First-principles data

Within r²SCAN with spin–orbit coupling, Li2BiIrO6 (R3) is found to have an iridium orbital moment m_orb for S ∥ c of 0.067 Bohr magnetons and a m_orb(Ir) for M ∥ a of 0.027 Bohr magnetons.
Within r²SCAN with spin–orbit coupling, Mn₂Y₂B₂C (C2/m) is found to have an yttrium orbital moment m_orb for the [0.92 0 1] spin direction of -0.002 Bohr magnetons, a manganese orbital moment m_orb for the [0.92 0 1] spin direction of 0.024 Bohr magnetons, an yttrium orbital moment m_orb for the [−0.11 0 1] spin direction of -0.004 Bohr magnetons and a manganese orbital moment m_orb for the [−0.11 0 1] spin direction of 0.002 Bohr magnetons.
Within r²SCAN with spin–orbit coupling, GaCoFe₂N (P4/mmm) is found to have an iron orbital moment m_orb for S ∥ c of 0.016 Bohr magnetons, a m_orb(Fe) for M ∥ a of 0.044 Bohr magnetons and a m_orb(Co) for M ∥ a of 0.025 Bohr magnetons.
InRhCoHf (F4̄3m) was studied in r²SCAN with spin–orbit coupling, where its m_orb(Rh) for M ∥ a equals 0.007 Bohr magnetons.
Within r²SCAN with spin–orbit coupling, Pd₅VP (P4/mmm) is found to have a vanadium orbital moment m_orb for S ∥ c of 0.006 Bohr magnetons and a m_orb(V) for M ∥ a of 0.004 Bohr magnetons.
MnRhPt3 (Cmcm) was studied in r²SCAN with spin–orbit coupling, where its orbital moment μ_L of Mn for b-axis magnetisation equals 0.035 Bohr magnetons, its orbital moment μ_L of Rh for b-axis magnetisation equals 0.021 Bohr magnetons, its manganese orbital moment m_orb for S ∥ c equals 0.034 Bohr magnetons and its rhodium orbital moment m_orb for S ∥ c equals 0.002 Bohr magnetons.
Within r²SCAN with spin–orbit coupling, SnPd₅Mn (P4/mmm) is found to have a manganese orbital moment m_orb for S ∥ c of 0.018 Bohr magnetons, a tin orbital moment m_orb for S ∥ c of -0.003 Bohr magnetons, a m_orb(Mn) for M ∥ a of 0.016 Bohr magnetons and a m_orb(Sn) for M ∥ a of 0.001 Bohr magnetons.
Fe5Si (P-3m1) was studied in r²SCAN with spin–orbit coupling, where its silicon orbital moment m_orb for S ∥ c equals -0.002 Bohr magnetons and its m_orb(Si) for M ∥ a equals -0.002 Bohr magnetons.
EuCa₃I₈ (R3̄m) was studied in r²SCAN with spin–orbit coupling, where its europium orbital moment m_orb for S ∥ c equals -0.006 Bohr magnetons and its m_orb(Eu) for M ∥ a equals -0.005 Bohr magnetons.
Within r²SCAN with spin–orbit coupling, CuPt₂Fe (I4/mmm) is found to have an iron orbital moment m_orb for S ∥ c of 0.080 Bohr magnetons, a platinum orbital moment m_orb for S ∥ c of 0.065 Bohr magnetons, a copper orbital moment m_orb for S ∥ c of -0.002 Bohr magnetons, an orbital moment μ_L of Fe with magnetisation parallel to [110] of 0.070 Bohr magnetons, an orbital moment μ_L of Pt with magnetisation parallel to [110] of 0.073 Bohr magnetons and an orbital moment μ_L of Cu with magnetisation parallel to [110] of -0.002 Bohr magnetons.
Co₆TiP₄ (P6̄m2) was studied in r²SCAN with spin–orbit coupling, where its titanium orbital moment m_orb for S ∥ c equals 0.006 Bohr magnetons and its m_orb(Ti) for M ∥ a equals 0.009 Bohr magnetons.
NiMnZrSi₂ (I4̄m2) was studied in r²SCAN with spin–orbit coupling, where its orbital moment μ_L of Zr for b-axis magnetisation equals -0.002 Bohr magnetons, its orbital moment μ_L of Mn for b-axis magnetisation equals 0.027 Bohr magnetons, its zirconium orbital moment m_orb for the [−0.60 0 1] spin direction equals 0.001 Bohr magnetons, its manganese orbital moment m_orb for the [−0.60 0 1] spin direction equals 0.016 Bohr magnetons and its nickel orbital moment m_orb for the [−0.60 0 1] spin direction equals 0.002 Bohr magnetons.